First-principles data

Task: estimate the rMS-RPBEl result for the point defect Al$_{B}$ (4-fold site) in α-potassium octahydrotriborate (site fraction 1/12) (remark: doubtful: it includes the strain energy of another functional's geometry).
Answer: substitutional energy 0.49 eV

Task: estimate the r2SCAN meta-GGA result for rock-salt niobium carbide.
Answer: a-axis length 4.482 Å, density 7.742 g/cm^3, average nearest-neighbor distance 2.241 Å and average distance from Nb to its 6 nearest neighbors 2.241 Å
When it is measured, a = 4.47 Å (face centered cubic) and the density is 7.788 g/cm³.